Simulation summary

In experiments on SnAu5 (R32), the band gap is 0 eV (a metal, no gap). When SnAu5 (R32) is calculated with r2SCAN+D3(BJ)-ATM+SOC, the calculated energy gap is 0.00 eV.